1. intermetallic Sc2MoAl2Ga (C2/m), +3.6% shear, axes [010] and [100]: LDA DOS within ~0.2 eV of EF 0.757 states/eV per atom, energy relative to the unstrained structure 5.993 meV/atom, shear stress τ 3.170 GPa